First-principles data

PBEsol on r2SCAN geometries predicts that substitutional Cu on the Zr site in amorphous Ru<sub>50</sub>Zr<sub>50</sub> (average over sites) (remark: the same calculation in r2SCAN missed its lab check; a learned potential made the glass; only 1 site gave a value; sites were chosen for an easy hop of the host's atom) has a vacancy-assisted diffusion activation energy measured from the Zr self-diffusion value (difference of migration barriers, less the binding to the vacancy) of 0.20 eV.